First-principles data

With r²SCAN, we obtain for In3Al4AsBi6 (R3m, No. 160) a volume of 33 Å³ per atom. As measured, unstrained ZrSiO4 (zircon, I41/amd) has a refractive index of 1.923 (white light). Calculations on zircon-type ZrSiO4 (+2% (110) biaxial strain) with HSE06+BSE yield a binding energy of the lowest direct exciton of 0.888 eV, an energy of the lowest bright exciton of 5.790 eV and a refractive index at 589 nm with excitons of 2.044. Calculations on Mn2CuSnS4 (I-42m) with MACE-MPA-0 (machine-learned potential) yield a formation energy of -0.4 eV per atom. Calculations on BaAl2TiO6 (R-3) with SevenNet-l3i5+D3(BJ) (machine-learned potential) yield a bulk modulus of 114 GPa.